First-principles data

crystal & symmetry & system & method & work function [eV] & measured \\
\hline
IrRhNi₂Al₄(112̄0) slab & R3̄m, no. 166 & 4.2 Å film & r2SCAN & 4.86 & - \\
NiTeS₂(112̄0) slab & R3̄m, no. 166 & 6.8 Å film & r2SCAN & 5.31 & - \\
BaPdSbO₆(112̄0) slab & P312, no. 149 & 5.3 Å film & PBEsol & 6.57 & - \\
RuAgCu2 & - & (11-20) film, about 8 Å thick, with Rh for the outermost Ag & PBEsol & 4.64 & - \\
TaNbGe(001) slab & Pnma, no. 62 & 16.9 Å film & r2SCAN & 4.29 & - \\
In₃B₂PAs₄(100) slab & Imm2, no. 44 & 7.6 Å film & r2SCAN & 4.51 & - \\
Hf₄AuSnN₂(112̄0) slab & P6̄m2, no. 187 & 4.8 Å film & optPBE-vdW & 3.77 & - \\
HfZr₂Se₃Te₃ & Cm, no. 8 & 2D sheet, 2 layers & rVV10 & 5.07 & - \\
CaF2-type nickel disilicide(311) slab & - & 4.9 Å film & optPBE-vdW & 4.95 & NiSi2 (Fm-3m): work function = 5.03 eV \\
BaCu₂Si(100) slab & Pmmn, no. 59 & 6.2 Å film & r²SCAN+SOC & 3.10 & - \\
Ru₂CoNiAl₄(100) slab & I4/mmm, no. 139 & 8.3 Å film & r2SCAN & 4.84 & - \\
Sc₂AgGa₂(100) slab & P4/mbm, no. 127 & 10.1 Å film & LDA & 3.85 & - \\